Calculated properties

| crystal | symmetry | system | functional | remark | result |
|---|---|---|---|---|---|
| ZrTiPd2Cu2Al2 | P-4m2 | uniaxial strain ε = +2.25% along [001] | HSE12s | - | density of states within about 0.2 eV of the Fermi level 0.307 states/eV per atom |
| Pb2Hg2SSe3 | P3m1 | - | PET-MAD-S 1.6 (machine-learned potential) | - | formation energy -0.33 eV per atom |
| KAuCdS2 | P2/c | - | DFT (r2SCAN) | - | transverse speed of sound in a polycrystal 1.387 km/s; elastic Debye temperature 155.8 K |
| K3SbO4 | P-43n | -1.5% biaxial strain in the (001) plane | hybrid DFT (HSE06) | - | calculated band gap 4.44 eV |
| cubic sodium niobate | - | external pressure of 4 GPa | hybrid DFT (HSE06) | without LO-TO splitting | highest zone-center phonon frequency 562 cm⁻¹ |
| Pt2NiAl3 | R3m | - | r2SCAN+rVV10 | - | formation energy -0.67 eV per atom |
| In3Ga5Sb5As3 | Pmm2 | biaxially strained by +1% in the (100) plane | vdW-DF2 | - | energy relative to the unstrained cell 1.438 meV/atom; mean in-plane stress, positive in tension 0.731 GPa |
| Zr4V4SiGe3 | Pm | - | DFT (PBEsol) | - | density of states within about 0.4 eV of the Fermi level 0.704 states/eV per atom; shear modulus (Hill average) 92.02 GPa; Young's modulus (Hill average) 232.2 GPa; Poisson's ratio (Hill average) 0.262; longitudinal speed of sound in a polycrystal 6.426 km/s; transverse speed of sound in a polycrystal 3.650 km/s |
| Fe2PtCo2Ni2 | C2/m | - | DFT (PBEsol) | - | formation energy -0.04 eV per atom |
| Cu3NbSeTe3 | R3m | - | DFT (r2SCAN) | - | bulk modulus 35 GPa |
| C2H4Sb4 | P21/c | - | HSE06+D3(BJ) | - | calculated band gap 0.00 eV |
| Y2W | I4/mmm | at 4 GPa | HSE03 | - | lowest optical phonon at the zone centre (negative if imaginary) 108.8 cm⁻¹ |
| Sc3CoAg2 | P4/mmm | - | DFT-LDA | - | density of states within about 0.2 eV of the Fermi level 0.906 states/eV per atom; largest spin moment on one atom 0.000 μB |
| BaLa2PdO5 | P4/mbm | - | SevenNet-0 (machine-learned potential) | - | formation energy -2.68 eV per atom |
| Na2AgAuS2 | P-6m2 | - | DFT (PBEsol) | - | formation energy -0.55 eV per atom |
| PbSnBi2 | Fm-3m | - | HLE17 | - | calculated band gap 0.00 eV |
| MgLa2Co2 | Cmmm | spins alternating (001) planes | DFT (r2SCAN) | - | density of states within about 0.4 eV of the Fermi level 0.735 states/eV per atom; largest spin moment on one atom 1.473 μB |
| Ca2AuGe2 | C2/m | - | MACE-MPA-0 (machine-learned potential) | without LO-TO splitting | highest zone-center phonon frequency 206 cm⁻¹ |
| HgTl2PbBr4 | C2/m | biaxially strained by -1.5% in the (100) plane | hybrid DFT (HSE06) | - | calculated smallest direct gap 2.901 eV |
| Co6Ni2SiGe3 | P3m1 | - | PET-OMat-S (machine-learned potential) | - | volume 11.4 Å³ per atom |
| AgCu2Al | P4/mmm | - | DFT (PBEsol) | - | bulk modulus 138 GPa |
| BeAg2SiTeSe3 | P1 | - | DFT (r2SCAN) | doubtful: it includes the strain energy of another functional's geometry | formation energy -0.39 eV per atom |
| Ta3TiC2Pb2 | P3m1 | - | HSEsol | - | calculated band gap 0.00 eV |
| TiZrO4 | C2/m | uniaxial strain ε = +3% along [001] | DFT-LDA | - | hole mass (harmonic mean over directions) 2.181 m_e |
| C8H12O4 | P-1 | - | HSE06+D3(BJ) | doubtful | hole mass (harmonic mean over directions) 2.416 m_e |
| KPF6 (potassium hexafluorophosphate) | R-3 | +1.8% shear deformation between [0001] and [11-20] | DFT (r2SCAN) | doubtful: the cell may not be fully relaxed | hole mass (harmonic mean over directions) 6.374 m_e |
| ScHf5N4 | C2/m | - | PET-OMat-S (machine-learned potential) | - | volume 14.0 Å³ per atom |
| NpCuNO | P4/nmm | - | DFT (PBEsol) | - | formation energy -1.09 eV per atom |
| Zn2Ti2SnO8 | C2/m | - | DFT (PBEsol) | - | shear modulus (Hill average) 43.76 GPa; Young's modulus (Hill average) 119.0 GPa; Poisson's ratio (Hill average) 0.360; longitudinal speed of sound in a polycrystal 6.177 km/s; transverse speed of sound in a polycrystal 2.892 km/s |
| Al2SeS | P2/m | - | DFT (PBEsol) | - | mean electron effective mass 0.95 electron masses |
| Sb4Se3 | R-3m | - | PET-OMAD-S+D3(BJ) (machine-learned potential) | - | bulk modulus 49 GPa |
| ZrTiSnS6 | R3 | -1% biaxial strain in the (0001) plane | GLLB-SC | - | calculated band gap 1.30 eV |